Simulation summary

orthorhombic Ni3PdO4 (space group Fmmm); r2SCAN meta-GGA; heat of formation: -1.0 eV/atom
tetragonal LaGeS (space group P4/nmm); rMS-RPBEl; heat of formation: -1.4 eV/atom
cubic ordered Zr0.5Ti0.5Mn2 (space group F-43m); DFT (PBEsol); heat of formation: -0.3 eV/atom
BiSb3P4Se4 (space group P1); vdW-DF-cx (remark: doubtful: it includes the strain energy of another functional's geometry); heat of formation: 0.0 eV/atom
tetragonal Sr2NaLaIr (space group P4/mmm); r2SCAN meta-GGA; heat of formation: -0.3 eV/atom
TiTa2Cr (space group P4/mmm); RPA@r2SCAN; heat of formation: 0.1 eV/atom
Hg7S4Te3 (space group R3m); HSE06 hybrid DFT (remark: doubtful: it includes the strain energy of another functional's geometry); heat of formation: -0.2 eV/atom
monoclinic CsSrSb2As2 (space group Pm); r2SCAN meta-GGA; heat of formation: -0.6 eV/atom
SrZn2AlSi (space group I4mm); r2SCAN meta-GGA; heat of formation: -0.3 eV/atom
monoclinic Pb4AtI7 (space group Cm); BEEF-vdW; heat of formation: -0.9 eV/atom
monoclinic ordered Ca2AuSb0.5P0.5 (space group P2/m); DFT (PBEsol); heat of formation: -0.9 eV/atom
Si3H12GaN (space group R3m); PET-MAD-S 1.6+D3(BJ) (machine-learned potential); heat of formation: 0.0 eV/atom
monoclinic HgBi2F8 (space group C2/m); r2SCAN+SOC; heat of formation: -2.2 eV/atom
trigonal Ca2AsH (space group P-3m1); r2SCAN meta-GGA; heat of formation: -0.8 eV/atom
triclinic ordered Hf0.5Zr0.5S0.5SeTe0.5 (space group P1); rVV10; heat of formation: -1.3 eV/atom
tetragonal ZnTl2SnAs4 (space group I-42m); DFT (PBEsol); heat of formation: 0.0 eV/atom
hexagonal divanadium nitride; HSE06 hybrid DFT; heat of formation: -1.1 eV/atom; vs experiment: formation enthalpy = -264.5 kJ/mol (298 K)
orthorhombic ordered Cd0.75Zn0.25Se (space group Amm2); optB86b-vdW (remark: doubtful: it includes the strain energy of another functional's geometry); heat of formation: -0.6 eV/atom
tetragonal Y2IrAuC (space group P4/mmm); PET-OMat-S (machine-learned potential); heat of formation: -0.8 eV/atom
tetragonal SrMgMnPt2 (space group I-4m2); HSE06 hybrid DFT (remark: not the ground state); heat of formation: -0.8 eV/atom
rhombohedral ordered In0.125Ga0.5Al0.375P (space group R3m); r2SCAN meta-GGA; heat of formation: -0.6 eV/atom
tetragonal MgLaPd2Ge (space group I-4m2); MS2; heat of formation: -0.7 eV/atom
triclinic ordered Ba0.5Sr0.5Al2O4 (space group P1); HSE06 hybrid DFT; heat of formation: -3.2 eV/atom
monoclinic Hg2Ag3 (space group C2/m); DFT-LDA (remark: doubtful: it includes the strain energy of another functional's geometry); heat of formation: 0.0 eV/atom
monoclinic InAlBSb3 (space group Cm); r2SCAN meta-GGA; heat of formation: 0.1 eV/atom
KNaCa2Br6 (space group R3); DFT (PBEsol); heat of formation: -2.0 eV/atom
rhombohedral Mg3Pd3In (space group R-3m); HSE06 hybrid DFT (remark: doubtful: it includes the strain energy of another functional's geometry); heat of formation: -0.7 eV/atom
AgInSe2 (space group P3m1); DFT-LDA (remark: doubtful: it includes the strain energy of another functional's geometry); heat of formation: -0.3 eV/atom; vs experiment: AgInSe2 (I-42d): formation enthalpy = -241.8 kJ/mol
L12 AuPd3 (space group Pm-3m); RPA@PBEsol (remark: doubtful: it includes the strain energy of another functional's geometry); heat of formation: -0.1 eV/atom
tetragonal MgMnSi (space group P4/nmm); vdW-DF-cx (remark: not the ground state; doubtful: it includes the strain energy of another functional's geometry); heat of formation: -0.2 eV/atom
β-selenium dioxide (space group Pmc21); DFT (PBEsol) (remark: doubtful: it includes the strain energy of another functional's geometry); heat of formation: -0.7 eV/atom; vs experiment: SeO2 (P42/mbc): formation enthalpy = -225.4 kJ/mol (298 K)
tetragonal Nb2PtAu (space group I4/mmm); DFT (PBEsol); heat of formation: -0.4 eV/atom